DFT results

formula & space group & theory & result & experimental value \\
\hline
Ta5C2PCl & P-3m1 & r2SCAN+rVV10 & ρ$_{calc}$ 12.49 g/cm³; energy above the convex hull of competing phases 77 meV per atom; cohesive energy per atom 7.74 eV atom⁻¹; Fermi-level density of states 0.27 per eV per atom & - \\
LaCuZn$_4$Si$_2$ & P4/mmm & r2SCAN & ρ$_{calc}$ 6.28 g/cm³; energy above the convex hull of competing phases 37 meV per atom; cohesive energy per atom 3.23 eV atom⁻¹; Fermi-level density of states 0.22 per eV per atom & - \\
K2Mn5Cl12 & P-1 & r2SCAN+U+rVV10 & ρ$_{calc}$ 2.52 g/cm³; energy above the convex hull of competing phases 25 meV per atom & - \\
Ca$_7$SiSb$_2$O$_2$ & I4/mmm & r2SCAN+rVV10 & ρ$_{calc}$ 3.48 g/cm³; energy above the convex hull of competing phases -2 meV per atom; cohesive energy per atom 4.43 eV atom⁻¹ & - \\
AgTlPo & Pnma & r2SCAN+rVV10 & ρ$_{calc}$ 9.84 g/cm³; energy above the convex hull of competing phases 12 meV per atom; cohesive energy per atom 2.79 eV atom⁻¹ & - \\
bcc iron & - & PBE & ρ$_{calc}$ 8.17 g/cm³; energy above the convex hull of competing phases 0 meV per atom; cohesive energy per atom 4.91 eV atom⁻¹; Fermi-level density of states 0.98 per eV per atom & density = 7.87 g/cm³ (α), cohesive energy = 418 kJ/mol (atomisation enthalpy) \\
YNi$_4$Si$_2$ & P4$_2$/mnm & r2SCAN & ρ$_{calc}$ 6.81 g/cm³; energy above the convex hull of competing phases 48 meV per atom; cohesive energy per atom 5.23 eV atom⁻¹; Fermi-level density of states 0.78 per eV per atom & - \\
Mg3PtAu2Al3 & P-62m & r2SCAN & ρ$_{calc}$ 7.82 g/cm³; cohesive energy per atom 3.81 eV atom⁻¹; Fermi-level density of states 0.40 per eV per atom & - \\
rhombohedral lanthanum gallate & - & r2SCAN+rVV10 & ρ$_{calc}$ 7.29 g/cm³; energy above the convex hull of competing phases -44 meV per atom; cohesive energy per atom 6.21 eV atom⁻¹ & LaGaO3 (perovskite, Pnma): density = 7.208 g/cm³ (from unit-cell volume) \\
cesium tetrachloroaluminate (CsAlCl$_4$) & Pnma & r2SCAN & ρ$_{calc}$ 2.55 g/cm³; energy above the convex hull of competing phases -75 meV per atom; cohesive energy per atom 3.67 eV atom⁻¹ & - \\
B2 LiAg & - & r2SCAN & ρ$_{calc}$ 6.14 g/cm³; cohesive energy per atom 2.38 eV atom⁻¹; Fermi-level density of states 0.28 per eV per atom & density = 5.99 g/cm³ (CsCl type) \\
Li$_7$N$_2$F & R3m & PBEsol & ρ$_{calc}$ 1.72 g/cm³ & - \\